Computed values

compound & symmetry & case & lab value & functional & result \\
\hline
orthorhombic BaSi$_2$ & Pnma, #62 & - & density 3.54 g/cm³ (orthorhombic BaSi2 type) & r²SCAN & calculated density 3.63 g/cm³; formation energy ΔE$_{cp}$ relative to the most competing phases -30 meV per atom; cohesion energy 4.25 eV atom⁻¹ \\
Zn$_3$Bi$_4$Sb$_2$ (zinc bismuth antimonide) & P$\bar{1}$, #2 & - & - & r2SCAN+rVV10 & volume per atom 27.5 A^3/atom \\
alpha-Al$_2$O$_3$ & R$\bar{3}$c, #167 & (0001) face & Al2O3 (amorphous): electron affinity 3 eV & HSE06, as a correction to r2SCAN+rVV10 & ionization energy I from DFT-HSE06 7.50 eV; electron affinity χ of the lowest-energy surface calculated with HSE06 -0.33 eV \\
Au2Ga2Sb & P-3m1 & (01-11) surface & - & r²SCAN & E$_{surf}$ 0.28 J m-2 \\
CsLaMgTe3 & Cmcm & - & - & DD-r2SCANH with spin-orbit coupling & calculated band-gap energy 2.87 eV \\
BiNb15N20 & Cm & - & - & r²SCAN & ΔE$_f$ -1.03 eV atom⁻¹ \\
La3AsN2 & Pmmn & - & - & HSE06 & calculated band-gap energy 0.84 eV \\
Tl$_2$O (thallium oxide) & R$\bar{3}$m, #166 & - & - & optB86b-vdW & net magnetic moment μ 0.00 μ_B/atom \\